Simulation summary

We ran HSE06 on r2SCAN geometries on an O vacancy (charge +1; the missing O was bonded to 3 In and 1 Zn; nearest metals In at 1.6 Å, In at 2.0 Å, In at 2.8 Å, Zn at 2.8 Å and Zn at 3.3 Å) in low-density non-crystalline InGaZnO4 (mass density 5.24 g/cm³) (remark: not checked against measurements; a learned potential made the glass; this form is never the stable one in HSE06) and found that its standard deviation of the full EPR spectrum due to In, Ga and H hyperfine splittings is 252.8 mT, its overall ESR hyperfine broadening from In, Ga and H nuclei (standard deviation σ, single dominant nucleus excluded) is 147.1 mT and its spin-density participation ratio normalised to a cell of about 170 atoms is 0.047.